Experimentally, As2O3 (Fd-3m) has a density of 3.865 g/cm³ (arsenolite (cubic), 298 K) and a cohesive energy of 4.1007 eV per atom (arsenolite, 0 K). Calculations on arsenolite (arsenic trioxide) with r²SCAN+rVV10 yield a theoretical density of 4.03 g/cc, a decomposition energy ΔEd (compound minus competing phases) of 8 meV per atom and an E_coh per atom of 4.22 eV atom⁻¹.
With r2SCAN meta-GGA, we obtain for Fe6NiRh in I4/mmm an E_f of -0.09 eV atom⁻¹.